| Formula | System | Method | Remark | In 3d5/2 BE shift from the substrate signal [eV] |
|---|---|---|---|---|
| bare, unpassivated amorphous InGaZnO₄ | surface In atom (bonded to 3 O, and to C of the adsorbate; 0.5 Å below the adsorbate-free surface's top heavy atom) beside reacted MgCp2 (split into C5H5Mg (on O and Zn) and C5H5 (on In)), at a coverage of 0.86/nm² | HSE06 ΔSCF on r²SCAN+rVV10 geometries | its lab check passed, but had no case like this; one small patch, and a learned potential made the glass; other products may be lower | -0.22 |